{"formula": "low-density a-InGaZnO4 (ρ = 5.53 g/cm³)", "case": "O vacancy (charge +1; the missing O was bonded to 1 In, 1 Ga and 2 Zn; nearest metals Ga at 1.8 Å, Zn at 2.0 Å, In at 2.3 Å, Zn at 2.6 Å and Ga at 3.5 Å)", "xc": "LAK on r2SCAN geometries", "remark": "not checked against measurements; a learned potential made the glass; this form is never the stable one in HSE06", "rms EPR linewidth ΔB_rms (whole pattern, In, Ga and H hyperfine structure) [mT]": 49.9, "rms width of the whole ESR spectrum from In, Ga and H hyperfine coupling with the dominant nucleus omitted [mT]": 35.4, "participation ratio P of the spin distribution (~170-atom cell, whole cell = 1)": 0.077}